rev-vdW-DF2 run on NH3 surface species on a RuAl(100) slab with aluminum termination finished: shortest bond from adsorbate N to surface Al = 2.09 Å, longest N-H bond length within the adsorbate = 1.03 Å
rev-vdW-DF2 run on N(CH3)2 on the Al/Ni-terminated (110) surface of NiAl at an initial O coverage of 6.4 atoms nm⁻², cell cross-section 0.94 nm^2 (remark: the search may have missed a lower arrangement of the layer) finished: shortest bond from adsorbate N to surface Al = 2.02 Å, longest C-H bond length within the adsorbate = 1.10 Å, longest C-N bond length within the adsorbate = 1.49 Å